- the reaction NH2NH* → NHNH* + H* on Mo(110): rev-vdW-DF2 (remark: not checked against measurements) reaction energy with each species adsorbed separately -0.79 eV
- *CH2CHCHC → *CHCHCHC + *H over Ir(111): r2SCAN+rVV10//rev-vdW-DF2 (remark: not checked against measurements) reaction energy with each species adsorbed separately -0.13 eV
- SiH2OCH(CH3)2* decomposition to SiHOCH(CH3)2* + H* on the Si termination of C49-TiSi2(021) in the a < c < b cell setting: RPBE//rev-vdW-DF2 (remark: not checked against measurements; the surface itself rearranges) reaction energy with each species adsorbed separately 0.27 eV
- amorphous HfO2 with 6.7 OH per nm², reaction Mo(C6H6)2 → Mo(C6H6)* + C6H6, 1.19 nm² cell: r2SCAN+rVV10 (remark: not checked against measurements; a structure isn't fully relaxed; one patch of a glass that a learned potential made) reaction energy to the adsorbed products, relative to the separated reactants 0.22 eV, energy of the separated products relative to the separated reactants 0.76 eV
- surface reaction Si2H6(ads) + Cl(ads) → SiH3SiH2(ads) + HCl(ads) on W(110): RPBE//rev-vdW-DF2 (remark: not checked against measurements; an adsorbate has partly split) reaction energy with each species adsorbed separately 1.88 eV
- organosilicate glass (SiCOH) with two methyl groups to three Si (modelled as Si27C18O45H54), reaction Si-CH3 + H2O → Si-OH + CH4 of one molecule with one Si-CH3 bond, at one 1.83 Å bond picked for a low transition state, with the attacked Si bonded to 3 O and 1 C, and the leaving C to 3 H and 1 Si at angles of 110°, 111° and 113° to the bond: r2SCAN on r2SCAN+rVV10 geometries (remark: the same calculation in r2SCAN+rVV10 missed its lab check on reaction energies; the glass is a bond-switching model) energy of reaction (referenced to the free gas and pristine glass, with the byproduct desorbed to the gas phase, negative when favorable) -1.40 eV
- the reaction H2* + O* → OH* + H* on Ru(10-15) precovered with 8.9 O per nm², 1.35 nm² cell: rev-vdW-DF2 (remark: not checked against measurements; the layer rearranges into a higher form than its reference, and a lower one may exist; the search may have missed a lower arrangement of the layer) reaction energy with each species adsorbed separately -0.84 eV
- *CHCHCCH → *CHCCHC + *H over Cu(111): rev-vdW-DF2 (remark: not checked against measurements) reaction energy with each species adsorbed separately 1.03 eV
- reaction Ti(HN(CH3)2)(NH2)(Cp)* → Ti(NH2)(Cp)* + HN(CH3)2* on N/Ti-terminated TiN(100): r2SCAN+rVV10//rev-vdW-DF2 (remark: this method puts whole depositions too far uphill) reaction energy with each species adsorbed separately -0.40 eV
- amorphous Si3N4 surface with 4.3 NH2 nm⁻² and 4.3 NH nm⁻², reaction N-[C3H7Cl2Si]* + MoO2Cl2 → N-MoOCl2(O[C3H7Cl2Si])* at a full inhibitor layer of trichloro(propyl)silane (bound by Si(nPr)Cl3 + H* → SiC3H7Cl2* + HCl; 2.6 per nm²), in-plane cell area 1.16 nm²: optB88-vdW//r2SCAN+rVV10 (remark: not checked against measurements; its edge-sharing tetrahedra may be unusually reactive; one patch of a glass that a learned potential made; the slab has a lower form) reaction energy to the adsorbed products, relative to the separated reactants -0.29 eV
- low-cristobalite SiO2(101) carrying 4.9 single silanol (≡Si–OH) sites per nm², etch step (*O)3Hf(OH) + HCl(g) → (*O)3HfCl + H2O(g) (HCl replacing OH; Hf in place of the reacting Si atom), A_cell = 1.63 nm²: HSE06-D3(BJ)//r2SCAN+rVV10 with a ωB97M-V cluster correction (remark: not checked against measurements) energy of the separated products relative to the separated reactants -0.41 eV, E(adsorbed products) − E(separated reactants) -1.00 eV, desorption energy E_des of the volatile product 0.59 eV
- Cl atom transfer from adsorbed AlHCl2 to the Al-terminated RuAl(100) surface, leaving AlHCl*: RPBE//rev-vdW-DF2 (remark: this method puts whole depositions too far uphill) reaction energy with each species adsorbed separately 0.31 eV
- *CH3CHC → *CH2CHC + *H over Ni(111): RPBE//rev-vdW-DF2 (remark: not checked against measurements) reaction energy with each species adsorbed separately 0.43 eV
- Si0.5Ge0.5(100)-(2×1), with one H on each dimer atom, etch step (*Si)GeH3 + *Si-H → *Si + *Si + GeH4(g) (GeH4 leaving, with a neighbour's H; once the site has reacted with 2 H2), at the Ge that starts bonded to H at 1.53, H at 1.53, H at 1.54 and Si at 2.39 Å, whose 2.39 Å bond breaks, 1.22 nm² cell: rev-vdW-DF2//r2SCAN+rVV10 (remark: r2SCAN+rVV10 missed its lab check on desorption; may include the relief of strain in an etched pit; one random arrangement of the alloy) ΔE_rxn (to separated products) 1.63 eV, desorption energy E_des of the volatile product 0.28 eV
- NO* → N* + O* on Al/Sc-terminated Al3Sc(111): r2SCAN+rVV10//rev-vdW-DF2 (remark: not checked against measurements) reaction energy with each species adsorbed separately -3.76 eV
- Cl atom transfer from adsorbed SiCl3F to the Si-terminated Mo3Si(110) surface, leaving SiCl2F*: r2SCAN+rVV10//rev-vdW-DF2 (remark: not checked against measurements) reaction energy with each species adsorbed separately -0.95 eV